Task: estimate the DFT-HSE06 result for In on As's site near the interface of Al2O3 on In-terminated InAs(001) (5.1 Å into the InAs from interface 1, the upper cation-terminated (001) face of InAs against Al2O3, at a site bonded to 4 In) (remark: one site in one model; one charge is only metastable; this method missed its lab check).
Answer: vertical transition level relative to the valence band maximum of InAs, q = -1 → -2 1.16 eV, structural relaxation energy after vertical charging, q = -1 to q = -2 0.27 eV, vertical transition level relative to the valence band maximum of InAs, q = -2 → -1 0.67 eV, structural relaxation energy after vertical charging, q = -2 to q = -1 0.23 eV and ΔQ = (Σ mi ΔR_i²)^½ between charge states -1 and -2 3.6 amu^½ Å